Calculated properties

Within DFT (r2SCAN), Co in place of Ti at the (131) twin boundary in C54-phase TiSi2 (2.74 solute atoms per square nanometre, a-axis shortest, c-axis longest) is found to have a shortest Co-Si distance of 2.33 Å, a Bader charge of the Co solute of -0.39 e and an expansion normal to the boundary, relative to the clean one of -0.01 Å.